DFT results

Compound & Case & Functional & Result \\
\hline
second TS in the aqueous Si-Ge bond-breaking reaction between HF and the Si(GeH$_{3}$)(SiH$_{3}$)(OH)-GeH$_{3}$ cluster model of SiGe & 3 further explicit waters, etchant at 1 mol/L, associative path; at this point: Si-Ge breaks & B3LYP-D4/C-PCM & silicon–germanium separation along the bond to the leaving group 3.667 Å; imaginary frequency magnitude 35 cm-1 \\
the first intermediate in the aqueous cleavage of the Si-Ge bond of Si(GeH3)(OH)2-GeH3 (a cluster model of SiGe) by OH⁻ & 4 further explicit waters, etchant at 1 mol/L, associative path; at this point: adduct & B3LYP-D4/C-PCM & silicon–germanium separation along the bond to the leaving group 2.582 Å \\
TS3 for Si–Ge bond cleavage in Si(OH)$_{3}$-Ge(SiH$_{3}$)$_{3}$ (SiGe cluster model) by aqueous OH⁻ & 3 further explicit waters, etchant at 1 mol/L, associative path; at this point: H transfer & B3LYP-D4/C-PCM & silicon–germanium separation along the bond to the leaving group 3.920 Å; imaginary frequency magnitude 1353 cm-1 \\
transition state in the aqueous oxidation of the Si-Ge bond of Si(GeH3)3-GeH3 (a cluster model of SiGe) by peracetic acid with HF & 3 further explicit waters, etchant at 1 mol/L, its parts already together, one-step oxidation; at this point: Si-O forms, Ge-O forms, Si-Ge breaks, O-O breaks and 3 H transfers & B3LYP-D4/C-PCM & silicon–germanium separation along the bond to the leaving group 2.465 Å; imaginary frequency magnitude 393 cm-1; Si-O distance (forming bond) 1.877 Å; bond angle between the attacking and departing groups 74 deg \\
INT2 of the aqueous Si–Ge bond cleavage in the Si(OH)$_{3}$–GeH$_{3}$ cluster (SiGe model) by OH⁻ with N(CH$_{3}$)$_{4}$⁺ & 3 further explicit waters, etchant at 1 mol/L, its parts already together, associative path; at this point: with the bond broken and a new group on the center & B3LYP-D4/C-PCM & silicon–germanium separation along the bond to the leaving group 4.465 Å \\